First-principles data

Q: What does DD-r2SCAN give for the point defect Ag_{Hf} in ordered Hf0.5Zr0.5O2 (Pc) (overall spin moment 2 μB when the defect charge is +1, 1 μB when it is 0, metastable arrangement when it is 0) (remark: the same atoms are lower as another defect; the carrier changes its orbital on the way; the host also self-traps holes; such barriers missed their lab check, and real ones can be far lower)?
A: The Marcus activation energy for hole capture by the defect in charge state 0 is 0.01 eV.

Task: estimate the HSE result for the point defect V_{Ge} in alpha-quartz germanium(IV) oxide (P3_121) (net spin moment: 1 μB for charge -3, 0 μB for charge -4) (remark: one charge is never the lowest (negative U); an unsure charge correction; the carrier changes its orbital on the way; one vibration describes it poorly; from an extrapolated curve; such barriers missed their lab check, and real ones can be far lower).
Answer: ΔE_b for e⁻ capture (Marcus), initial charge state -3 0.04 eV, E_b,p (classical, CC diagram, q = -4 before capture) 1.39 eV and Marcus activation energy for hole capture by the defect in charge state -4 0.69 eV